First-principles data

When the reaction Cu(P(CH3)3)(acac)* → Cu(CH3C(O)CHC(CH2)O)(P(CH3)3)* + H* on Al-terminated θ-CuAl2(001) precovered with 16.4 H per nm² (1.83 nm² cell, acac: acetylacetonate) is calculated with harmonic transition-state theory on RPBE//rev-vdW-DF2 (remark: the surface itself rearranges; the layer rearranges into a higher form than its reference, and a lower one may exist; may include a further rebuilding of the surface; a lower path, on which other bonds change too, may exist; may be too fast, as any rise to the separated fragments isn't counted), the log₁₀ of the reaction probability per gas-surface collision at 300 °C, without blocking by the layer is -31.8.
We ran r2SCAN on an In atom (bonded to 4 O at 2.04 to 2.17 Å) in amorphous In-Ga-Zn oxide (In:Ga:Zn = 2:1:3) (defect-free, quenched sample 3) (remark: such values missed their lab check, which had only other elements; a learned potential made the glass) and found that its ¹¹⁵In NQCC (C_Q) is 184 MHz and its EFG asymmetry parameter η is 0.59.
We ran ωB97M(2) with measured sublimation enthalpies on the reaction 1/3 [CuCl]3(g) + 1/4 Si2H6(g) → Cu(s) + 1/2 SiCl2(g) + 3/4 H2(g) (remark: the same calculation in ωB97M-V missed its lab check) and found that its ΔH$_{rxn}$(298 K) is 0.05 eV.
We ran PBEsol on an isolated Ni adatom on the bare InP(110) surface (remark: the same calculation in r2SCAN+rVV10 missed its lab check on barriers; the adatom is metastable, as it's lower once it enters or rearranges the surface; it lies within the top layers, so is no ordinary adatom) and found that its lowest hopping diffusion barrier is 0.560 eV and its hopping diffusion barrier along the second easiest direction is 1.653 eV.
We ran transition-state theory on r2SCAN+rVV10 with PBEsol's prefactor on a lone Zr ad-atom on W(211) (remark: this method missed its lab check on barriers; the program warned about an electronic state; the slab's magnetism may be an artefact; the prefactor is assumed, and may be tenfold off) and found that its k$_{ex}$ per path, adatom ↔ surface atom (T = 25 °C) is 3.3e-28 s⁻¹, its k$_{ex}$ per path, adatom ↔ surface atom (T = 100 °C) is 3.5e-20 s⁻¹, its k$_{ex}$ per path, adatom ↔ surface atom (T = 250 °C) is 4.8e-11 s⁻¹ and its k$_{ex}$ per path, adatom ↔ surface atom (T = 400 °C) is 5.6e-06 s⁻¹.
When lanthanum incorporated on the hafnium sublattice adjacent to the hydrogen interstitial ($\mathrm{La_{Hf}}$–$\mathrm{H_{i}}$) in HfZrO$_{4}$ (hafnium zirconium oxide) (space group Pc, monoclinic) (polar orthorhombic phase, Hf and Zr in alternate (001) planes, charge +1, spin 1/2, about C1 symmetry, nucleus: Hf with 7 O at 2.03 to 2.25 Å, 2.09 Å from the atom with the most spin) is calculated with HSE06 (remark: a lower, rearranged state exists; the isotropic part lacks core polarization), the Hf-177 isotropic HFCC is -25.4 MHz and the dipolar ¹⁷⁷Hf hyperfine coupling constant T (A∥ = a$_{iso}$ + 2T) is -0.88 MHz.
We ran r2SCAN on an O vacancy near the interface of amorphous La2O3 on amorphous HfO2 (0.4 Å into the amorphous HfO2 from interface 2, at a site bonded to 3 Hf + 1 La) (remark: one site in one model; the glass itself may hold the carrier; not converged with the cell's size; the same calculation in HSE06 missed its lab check) and found that its thermodynamic charge-state transition energy (-1/-2) measured from the valence band top of amorphous La$_{2}$O$_{3}$ is 3.61 eV.
We ran ωB97M-V/C-PCM//B3LYP-D4 on the aqueous cleavage of the Zr-O bond of Zr(OH)3-OZr(OH)3 (a cluster model of ZrO2) by H3PO4 (4 further explicit waters, etchant at 1 mol/L, a path on which the metal first binds the new group) (remark: this method missed its lab check; a lower path may exist; the metal has fewer neighbors than in many solids, so may react far more easily than its film; the metal may hold too few waters; ωB97M-V's barriers on metals are below measured ones; forms with a further bridge, which can be much lower, were left out) and found that its effective activation Gibbs energy at 25 °C (maximum rise above the lowest preceding minimum, reactants and off-path minima included) is 86.1 kJ/mol and its base-10 logarithm of the per-bond Eyring rate in s⁻¹ at 25 °C and an etchant concentration of 1 mol L⁻¹ is -2.3.
When an F atom (bonded to 3 Pd of the surface) of reacted NF3 (split into F2N (on Pd) and F (on Pd)) on bare (111)-oriented palladium surface (adsorption density 0.95 nm⁻²) is calculated with PBEsol ΔSCF on r2SCAN+rVV10 geometries (remark: its lab check passed, but had no case like this; other products may be lower), the binding energy of the F 1s photoemission line (zero at the Fermi level, calibrated using one measured line) is 682.16 eV.
We ran r2SCAN+rVV10 on the band of the bend of NH bonded to two Si (mixed with the antisymmetric Si-N stretch of NH bonded to two Si; the higher in wavenumber of 2 such; 2 modes per cell) at the reacting site after the step Mo(CO)6 → Mo(CO)5* + CO on β-Si3N4(0001) with 6.0 NH2 and 6.0 NH per nm² (1.5 nm² cell) (remark: such values missed their lab check in r2SCAN+rVV10; the product may have lower forms) and found that its harmonic freq. (intensity-weighted avg.) is 1174 cm-1 and its ω$_{harm}$ (D in place of H) is 1029 cm-1.
When C_i near the interface of nitrided SiO$_{2}$ with polar-face 4H-SiC (1.2 Å into the amorphous SiO2 from interface 1, the Si face, (0001), of 4H-SiC against nitrided SiO2, bonded to 1 C + 1 H at charge +2, bonded to 1 C + 1 H + 2 Si at charge -2) is calculated with HSE06 (remark: one site in one model; the defect moves or rebonds away from this site; this method missed its lab check), the isotropic part of the C-13 hyperfine tensor on the atom with the most spin, charge state -1 is 65.5 MHz.
We ran r2SCAN on Cd dissolved in Rh (space group Fm-3m, cubic) (remark: this method missed its lab check on differences between solutes) and found that its equilibrium activation enthalpy of vacancy-assisted diffusion, with its most stable site as the zero of energy is 3.45 eV.
When an O atom (bonded to 4 Zn at 1.89 to 2.06 Å) in amorphous indium gallium zinc oxide with an atomic ratio of In:Ga:Zn = 1:1:4 (non-defective cell, melt-quench realization 5) is calculated with r2SCAN (remark: such values missed their lab check; a learned potential made the glass), the ¹⁷O QCC (C_Q) is 1.14 MHz and the EFG asymmetry parameter η is 0.76.
We ran G0W0@ωB97X-D3(BJ)//ωB97X-D3(BJ) on gaseous SnCl2(NEt2) (name: dichloro(diethylamido)tin) (remark: not checked against measurements) and found that its ionization energy of occupied level 13, counted from the highest, degenerate levels grouped is 14.3 eV, its ionization energy of occupied level 14, counted from the highest, degenerate levels grouped is 14.5 eV, its ionization energy of occupied level 15, counted from the highest, degenerate levels grouped is 14.8 eV, its ionization energy of occupied level 16, counted from the highest, degenerate levels grouped is 15.1 eV, its ionization energy of occupied level 17, counted from the highest, degenerate levels grouped is 15.2 eV and its ionization energy of occupied level 18, counted from the highest, degenerate levels grouped is 16.7 eV.
When fluorine incorporated on the oxygen sublattice adjacent to hafnium incorporated on the aluminum sublattice ($\mathrm{F_{O}}$–$\mathrm{Hf_{Al}}$) in corundum (Al$_{2}$O$_{3}$) (charge +1, spin 1/2, about C1 symmetry, nucleus: O with 4 Al at 1.88 to 2.04 Å, 3.03 Å from the atom with the most spin) is calculated with PBEsol on HSE06 geometries, the ¹⁷O A$_{iso}$ is -39.1 MHz, the electron–nuclear dipolar coupling constant T for ¹⁷O (A∥ = A$_{iso}$ + 2T) is -2.92 MHz, the quadrupolar coupling constant χ of oxygen-17 is 2.26 MHz and the spin-up minus spin-down electron count in the atom's Voronoi cell is 0.029 electrons.
We ran LAK on r2SCAN geometries on an O atom (bonded to 1 In and 2 Ga; 3.09 Å from the defect) at an O vacancy (charge +2; the missing O was bonded to 1 In and 2 Ga; nearest metals Ga at 2.1 Å, In at 2.1 Å, Ga at 2.2 Å, Ga at 2.6 Å and Ga at 3.4 Å) in amorphous In-Ga-O with In:Ga = 1:2 (remark: such values missed their lab check; a learned potential made the glass) and found that its ¹⁷O QCC (C_Q) is 4.61 MHz.
When the reaction CH3* + H* → CH4(g) (recombinative desorption) at two bonded surface atoms (Ga-CH3 and Bi-H) on otherwise uncovered (110) surface of GaAs (lateral cell area of 1.35 nm²) is calculated with transition-state theory on ωB97M-V//r2SCAN+rVV10 (remark: r2SCAN+rVV10 missed its lab check on barriers), the log₁₀ of the first-order rate constant for barrier crossing at 400 °C, in s⁻¹ is 4.1, the log₁₀ of the first-order rate constant for barrier crossing at 550 °C, in s⁻¹ is 5.7 and the log₁₀ of the first-order rate constant for barrier crossing at 700 °C, in s⁻¹ is 6.8.
We ran PBE0-D3(BJ)/SMD//B3LYP-D4 on the aqueous, acetic acid-promoted hydrolysis of the Si–N linkage of the silicon nitride cluster Si(OH)$_{3}$–N(SiH$_{3}$)$_{2}$ (3 additional explicit water molecules, 1 M etchant, associative mechanism) (remark: this method missed its lab check; the change with temperature is unreliable; ωB97M-V's Si-N barriers are far below those from measured etch rates) and found that its base-10 logarithm of the per-bond Eyring rate in s⁻¹ at 80 °C and an etchant concentration of 1 mol L⁻¹ is -0.6.
When zinc incorporated on the silicon sublattice ($\mathrm{Zn_{Si}}$) in 3C-SiC (3C polytype, charge +1, spin 3/2, about Td symmetry, nucleus: Si with 4 C at 1.88 to 1.89 Å, 3.59 Å from the atom with the most spin, mean of 6 alike) is calculated with HSE06, the spin-up minus spin-down electron count in the atom's Voronoi cell is 0.000 electrons.
When Al/Ru-terminated RuAl(110) with adsorbed H$_{2}$O is calculated with rev-vdW-DF2 (remark: this method missed its lab check), the adsorption energy, with more negative values meaning stronger binding is -0.54 eV.
We ran rev-vdW-DF2 on HCHO coadsorbed with EtCp on Ru(0001) (EtCp preadsorbed at 1.9 nm⁻²) (lateral cell area: 1.59 nm²) and found that its adsorption-induced work function shift Δφ is -0.04 eV.
We ran ωB97X-D3(BJ) on the transition state of the gas-phase protolysis Rh(EtCp)(cod) + HI → Rh(cod)I + EtCpH (singlet path; EtCpH: 1-ethylcyclopentadiene, cod: 1,5-cyclooctadiene) and found that its absolute frequency of the imaginary mode is 1064 cm-1 and its q$_{Hirshfeld}$ (first reactant fragment) is 0.39 e.
When Au on Al's site in IrAl (space group Pm-3m) is calculated with r2SCAN (remark: not checked against measurements; the ideal crystal is unstable in this method; may not be converged with the cell's size), the heat of solution of gold (references: bulk Au and bulk Al) is 3.15 eV.
We ran harmonic transition-state theory on rev-vdW-DF2 on the reaction SiH3CH3* → CH3* + SiH3* on Si-terminated IrSi(011) (axes b < a < c) precovered with 2.5 CH2CHCH2 per nm² (lateral cell area: 1.57 nm²) (remark: this method missed its lab check on clean surfaces' barriers) and found that its log10 of the forward rate coefficient in s⁻¹ at 200 °C is -8.7, its log10 of the forward rate coefficient in s⁻¹ at 300 °C is -5.1, its log10 of the forward rate coefficient in s⁻¹ at 400 °C is -2.7 and its log₁₀ of the reaction probability per gas-surface collision at 300 °C, without blocking by the layer is -18.0.